Task: estimate the HSE06 result for a neutral Nb-on-Ru antisite (next to 4 Al, 3 Nb and 1 Ti) in Ti2NbRu6Al3 [P-3m1] (36-atom cell).
Answer: near-Fermi-level density of states (DOS, window half-width ≈ 0.4 eV) 0.383 states/eV per atom

Task: estimate the r2SCAN result for Pt substituting for Al in FeAl [Pm-3m] (1 in 16).
Answer: near-Fermi-level density of states (DOS, window half-width ≈ 0.4 eV) 1.134 states/eV per atom, spin polarization ratio near the Fermi energy -59.96 % and largest single-site spin moment (m_max) 2.057 μ_B

Task: estimate the HSE06 result for Al substituting for Zn in MgPd9Zn2 [P4/mmm] (1 in 8).
Answer: near-Fermi-level density of states (DOS, window half-width ≈ 0.4 eV) 0.636 states/eV per atom

Q: What does TM give for WP2 [C2/m]?
A: The near-Fermi-level density of states (DOS, window half-width ≈ 0.4 eV) is 0.321 states/eV per atom.

Task: estimate the MGGAC result for a neutral Hf-on-Nb antisite in HfTa4Nb2C7 [P-1] (28-atom cell).
Answer: near-Fermi-level density of states (DOS, window half-width ≈ 0.4 eV) 0.271 states/eV per atom

Q: What does r2SCAN give for C_N (next to 6 Mo) in hexagonal Mo3TiN4 [P6_3/mmc, No. 194] (4.17% C)?
A: The near-Fermi-level density of states (DOS, window half-width ≈ 0.4 eV) is 0.445 states/eV per atom.

Q: What does optB88-vdW give for neutral V_Pd in orthorhombic CuPd2Ca2 [Immm, No. 71] (30-atom cell)?
A: The near-Fermi-level density of states (DOS, window half-width ≈ 0.4 eV) is 0.389 states/eV per atom.

Q: What does r2SCAN+rVV10 give for a vanadium-on-W substitution (site 2 of 2) in trigonal W2NbTaSe8 [P3m1, No. 156] (1 in 8) (remark: doubtful: the cells may differ in a second way, such as a distortion that only some of them made, so their differences needn't come from the stated change)?
A: The near-Fermi-level density of states (DOS, window half-width ≈ 0.4 eV) is 0.433 states/eV per atom.

Q: What does vdW-DF2 give for A15 Ta3Au [Pm-3n]?
A: The near-Fermi-level density of states (DOS, window half-width ≈ 0.4 eV) is 1.126 states/eV per atom.

Task: estimate the HSE06 result for orthorhombic Al4NiPtAgIr [Amm2, No. 38].
Answer: near-Fermi-level density of states (DOS, window half-width ≈ 0.4 eV) 0.245 states/eV per atom

Task: estimate the r2SCAN result for neutral Fe_i in monoclinic Fe2Y3Ge7 [P2/m, No. 10] (24-atom cell).
Answer: near-Fermi-level density of states (DOS, window half-width ≈ 0.4 eV) 0.473 states/eV per atom, spin polarization ratio near the Fermi energy -15.93 %, net spin magnetization integrated over the cell 7.379 μ_B and largest single-site spin moment (m_max) 1.920 μ_B

Q: What does HSEsol give for χ-Co3W?
A: The near-Fermi-level density of states (DOS, window half-width ≈ 0.4 eV) is 0.343 states/eV per atom, the spin polarization ratio near the Fermi energy is 9.90 % and the largest single-site spin moment (m_max) is 1.080 μ_B.

Q: What does HSE06 give for neutral K_La in tetragonal Fe2LaKO6 [P4/mmm, No. 123] (40-atom cell)?
A: The near-Fermi-level density of states (DOS, window half-width ≈ 0.4 eV) is 0.098 states/eV per atom, the spin polarization ratio near the Fermi energy is 65.24 % and the largest single-site spin moment (m_max) is 3.512 μ_B.

Q: What does PBEsol give for monoclinic Al9Nb2Ta [C2/m, No. 12]?
A: The near-Fermi-level density of states (DOS, window half-width ≈ 0.4 eV) is 0.175 states/eV per atom.

Task: estimate the HSE03 result for hexagonal Sc5Sb3S [P6_3/mcm, No. 193].
Answer: near-Fermi-level density of states (DOS, window half-width ≈ 0.4 eV) 0.582 states/eV per atom

Task: estimate the LDA result for hexagonal Fe6ZrP4 [P-6m2, No. 187].
Answer: near-Fermi-level density of states (DOS, window half-width ≈ 0.4 eV) 0.756 states/eV per atom

Q: What does HSE06 give for neutral In_Al in tetragonal AlInAu2Pd2Ti2 [P-4m2, No. 115] (32-atom cell)?
A: The near-Fermi-level density of states (DOS, window half-width ≈ 0.4 eV) is 0.424 states/eV per atom.

Q: What does r2SCAN give for Re substituting for Mo in NbMoGe4 [C2/m] (1 in 6)?
A: The near-Fermi-level density of states (DOS, window half-width ≈ 0.4 eV) is 0.303 states/eV per atom.

Task: estimate the r2SCAN result for La_Ca in tetragonal Rh7ScCa2P3 [I-4m2, No. 119] (1 in 4).
Answer: near-Fermi-level density of states (DOS, window half-width ≈ 0.4 eV) 0.579 states/eV per atom

Q: What does HSE06 give for neutral N_i in triclinic Cu4Ta5Ge4 [P-1, No. 2] (26-atom cell)?
A: The near-Fermi-level density of states (DOS, window half-width ≈ 0.4 eV) is 0.256 states/eV per atom.

Task: estimate the PBEsol result for neutral V_Mo in tetragonal MoWNb2 [P4/mmm, No. 123] (32-atom cell).
Answer: near-Fermi-level density of states (DOS, window half-width ≈ 0.4 eV) 0.730 states/eV per atom

Q: What does HSE06 give for BaGdO3 [R-3c] (remark: doubtful: the run may have ended in a false, metastable or unconverged electronic or spin state)?
A: The near-Fermi-level density of states (DOS, window half-width ≈ 0.4 eV) is 0.146 states/eV per atom.

Q: What does HSE06 give for Hf_Zr in trigonal ZrSc3Ge2C2 [P3m1, No. 156] (1 in 4)?
A: The near-Fermi-level density of states (DOS, window half-width ≈ 0.4 eV) is 0.209 states/eV per atom.

Task: estimate the LDA result for monoclinic CaSr4B3PN5 [Pm, No. 6] (middle pair).
Answer: near-Fermi-level density of states (DOS, window half-width ≈ 0.4 eV) 0.065 states/eV per atom

Q: What does r2SCAN+SOC give for a neutral Ba vacancy in Ba2Ag3In4Ga [P-4m2] (30-atom cell)?
A: The near-Fermi-level density of states (DOS, window half-width ≈ 0.4 eV) is 0.511 states/eV per atom.

Task: estimate the PBEsol result for Bi_Si in orthorhombic Ti5Ge2Si [Fmmm, No. 69] (1 in 4).
Answer: near-Fermi-level density of states (DOS, window half-width ≈ 0.4 eV) 1.038 states/eV per atom

Q: What does r2SCAN+rVV10 give for W_Co in delafossite CoPdO2 (25% W)?
A: The near-Fermi-level density of states (DOS, window half-width ≈ 0.4 eV) is 0.533 states/eV per atom.

Task: estimate the HSE12s result for tetragonal SnGa4Pt3Sr2 [P-4m2, No. 115].
Answer: near-Fermi-level density of states (DOS, window half-width ≈ 0.4 eV) 0.400 states/eV per atom

Q: What does PBEsol give for a vanadium-on-Ti substitution in L21 AlCo2Ti (1 in 8)?
A: The near-Fermi-level density of states (DOS, window half-width ≈ 0.4 eV) is 0.600 states/eV per atom, the spin polarization ratio near the Fermi energy is 40.06 %, the net spin magnetization integrated over the cell is 8.843 μ_B and the largest single-site spin moment (m_max) is 0.632 μ_B.

Q: What does OFR2 give for Hg_Ga in trigonal GaPtSc [P31m, No. 157] (1 in 9)?
A: The near-Fermi-level density of states (DOS, window half-width ≈ 0.4 eV) is 0.583 states/eV per atom.

Task: estimate the PBEsol result for Zr_La in tetragonal Al6IrLa [P4/mmm, No. 123] (1 in 4).
Answer: near-Fermi-level density of states (DOS, window half-width ≈ 0.4 eV) 0.339 states/eV per atom

Task: estimate the r2SCAN result for a vanadium-on-Ni substitution (8-fold site) in hexagonal Ni5Si3 [P6_3/mcm, No. 193] (1 in 20).
Answer: near-Fermi-level density of states (DOS, window half-width ≈ 0.4 eV) 0.369 states/eV per atom